* Sc4AsP2Se (P4/mmm): MACE-MPA-0 (machine-learned potential) formation enthalpy -1.54 eV/atom
* ordered SrMg0.5Zn0.5 (R3m): v2-sregTM DOS near EF (about ±0.2 eV) 1.046 states/eV per atom, Fermi-surface average of vF 4.037 10⁵ m/s
* La4H8BrCl3 (Pm): BEEF-vdW formation enthalpy -1.24 eV/atom
* SrCaAg3 (Cmcm): r2SCAN unit cell dimension a 4.074 Å, lattice constant b 28.06 Å, c-axis length 4.681 Å
* Ti5MoMn6, film with its surfaces parallel to the (001) planes, roughly 12 Å in thickness, a {110} face of the cubic parent, outermost titanium substituted with hafnium: PBEsol magnetization M 0.40 μB per atom
* ordered In0.4Al0.6Sb (I-4m2): PET-MAD-S 1.6 (machine-learned potential) mean atomic volume 31.6 Å^3/atom
* MnCo3Ga2 (P-3m1), neutral Co vacancy (next to 5 Ga and 3 Mn), 36-atom cell: PBEsol+DMFT largest persistent d-electron local moment in the paramagnet 3.423 μ_B, maximum equal-time d-shell moment 3.610 μ_B
* (001) Hf2Ir surface (I4/mmm), 10.4 Å slab: r2SCAN ⟨dNN⟩ 2.756 Å, slab thickness d between the centres of the outermost atoms 8.397 Å, separation of the closest pair of atoms 2.684 Å
* CoPt5Ni4 (P4/mmm), (110) surface, 3.8 Å film: AM05 (remark: doubtful: it includes the strain energy of another functional's geometry) surface energy 2.71 J/m2
* TiAl (Pmma), (010) surface, 17.4 Å film: PBEsol surface energy 1.71 J/m2
* SnPt2Se6 (P-31m): r²SCAN+D3(BJ) (remark: doubtful: two programs disagree under rev-vdW-DF2) theoretical band gap 0.76 eV
* La3Sb (Pm-3m), Ge-on-Sb substitution, 1/8 substitution: HSE06 DOS near EF (about ±0.4 eV) 0.961 states/eV per atom
* (11-20) InMnGaF6 surface (P312), 8.1 Å slab: PBEsol+DMFT largest persistent d-electron local moment in the paramagnet 4.923 μ_B, maximum equal-time d-shell moment 4.930 μ_B
* (110) Sc5CN4 surface (I4/m), 10.1 Å slab: optB88-vdW DOS near EF (about ±0.2 eV) 0.306 states/eV per atom
* (100) CuGa2AsSe2 surface (Cmc21), 11.9 Å slab: PET-OMAD-S (machine-learned potential) surface energy 0.27 J/m2
* EuVO4 (europium vanadate), film with its surfaces parallel to the (001) planes, around 11 angstroms thick, outermost oxygen swapped out for selenium: HSEsol (remark: doubtful: the run may have ended in a false, metastable or unconverged electronic or spin state) work function φ 5.19 eV
* CsThS2F (P21/m): PBEsol formation enthalpy -2.37 eV/atom
* Ru4Ir5 (I4/mmm): PET-OMAD-S (machine-learned potential) mean atomic volume 13.7 Å^3/atom
* NbW2Mo3 (Cmmm), neutral W vacancy defect, calculated in a cell of 36 atoms: HSE06 DOS near EF (about ±0.4 eV) 0.448 states/eV per atom
* CaMg14Zr (P-6m2), neutral Zr-on-Mg antisite (next to 10 Mg and 2 Zr), 32-atom cell: LDA DOS near EF (about ±0.4 eV) 0.632 states/eV per atom
* (100) YTi2Co2 surface (I4/mmm), 12.3 Å slab: HISS theoretical band gap 0.00 eV
* HfNb11 (C2/m), neutral Nb vacancy defect (site 3 of 5), calculated in a cell of 36 atoms: HSE06 DOS near EF (about ±0.4 eV) 1.095 states/eV per atom
* YbCo2 (Fd-3m): PBEsol+SOC (remark: 4f moments left out) DOS near EF (about ±0.4 eV) 1.230 states/eV per atom, maximum local spin moment 1.325 μ_B, magnitude of the largest atomic orbital magnetic moment 0.107 μ_B
* YRh2GaSi (P4/nmm), Hf-on-Y substitution, 1/8 substitution: PBEsol DOS near EF (about ±0.4 eV) 0.459 states/eV per atom